- 2H-AlN, iridium-for-aluminum substitution, charge -1, spin 3/2, about C3v symmetry, nucleus: Al with 4 N at 1.85 to 1.90 Å, 3.2 Å from the atom with the most spin, mean of 3 alike: DD-PBE0 on HSE06 geometries (remark: the isotropic part lacks core polarization) ²⁷Al isotropic hyperfine coupling constant 2.25 MHz, b(²⁷Al) = (A∥ − A_iso)/2 0.45 MHz
- α-Al2O3 in R-3c, germanium-hafnium pair (Ge(Al)–Hf(Al)), charge -1, spin 1/2, about C3 symmetry, nucleus: Al with 6 O at 1.85 to 1.98 Å, 4.73 Å from the atom with the most spin, mean of 3 alike: PBEsol on HSE06 geometries (remark: the isotropic part lacks core polarization) ²⁷Al isotropic hyperfine coupling constant 7.64 MHz, b(²⁷Al) = (A∥ − A_iso)/2 0.36 MHz